First-principles data

Q: What does r2SCAN give for Mn2Zn6Ge (C2/m)?
A: The normalized volume derivative of the magnetic moment, (V/M)(dM/dV) is 0.75 and the incompressibility K is 86.5 GPa.

Task: estimate the r2SCAN result for CrFe3P4 (Pm).
Answer: normalized volume derivative of the magnetic moment, (V/M)(dM/dV) 2.87 and incompressibility K 157 GPa

Q: What does r2SCAN give for La3Co2Zn2 (C2/m)?
A: The normalized volume derivative of the magnetic moment, (V/M)(dM/dV) is 0.99 and the incompressibility K is 51.0 GPa.

Task: estimate the r2SCAN result for Mn7SnN2 (P4/mmm).
Answer: normalized volume derivative of the magnetic moment, (V/M)(dM/dV) 0.74 and incompressibility K 104 GPa

Task: estimate the r2SCAN result for Ca3NiPd8 (R-3m).
Answer: normalized volume derivative of the magnetic moment, (V/M)(dM/dV) 1.36 and incompressibility K 113 GPa

Task: estimate the r2SCAN result for La5Pt2O12 (C2/m).
Answer: normalized volume derivative of the magnetic moment, (V/M)(dM/dV) 0.05 and incompressibility K 136 GPa

Q: What does r2SCAN give for Sc6Ni16Ge7 (Fm-3m)?
A: The normalized volume derivative of the magnetic moment, (V/M)(dM/dV) is 1.86 and the incompressibility K is 161 GPa.

Q: What does r2SCAN+U give for La2NiRhO6 (C2/m)?
A: The normalized volume derivative of the magnetic moment, (V/M)(dM/dV) is 0.03 and the incompressibility K is 169 GPa.

Task: estimate the r2SCAN result for V12FeGa3 (Pmmm).
Answer: normalized volume derivative of the magnetic moment, (V/M)(dM/dV) 7.83 and incompressibility K 174 GPa

Task: estimate the r2SCAN+rVV10 result for Eu3Al2As4 (C2/c).
Answer: normalized volume derivative of the magnetic moment, (V/M)(dM/dV) 0.00 and incompressibility K 52.6 GPa

Q: What does r2SCAN give for La2Ni9Si (Cmmm)?
A: The normalized volume derivative of the magnetic moment, (V/M)(dM/dV) is 3.09 and the incompressibility K is 148 GPa.

Q: What does r2SCAN give for Mn5Si3 (I4mm)?
A: The normalized volume derivative of the magnetic moment, (V/M)(dM/dV) is 1.83 and the incompressibility K is 119 GPa.

Q: What does r2SCAN give for ScHfCu2 (P4/mmm)?
A: The normalized volume derivative of the magnetic moment, (V/M)(dM/dV) is -1.29 and the incompressibility K is 110 GPa.

Task: estimate the r2SCAN result for Fe3Ge (Pm-3m).
Answer: normalized volume derivative of the magnetic moment, (V/M)(dM/dV) 0.60 and incompressibility K 164 GPa

Q: What does r2SCAN give for Ti6MnCu (I4/mmm)?
A: The normalized volume derivative of the magnetic moment, (V/M)(dM/dV) is 13.3 and the incompressibility K is 116 GPa.

Task: estimate the r2SCAN result for Sc2NiAgC (P4/mmm).
Answer: normalized volume derivative of the magnetic moment, (V/M)(dM/dV) 8.92 and incompressibility K 125 GPa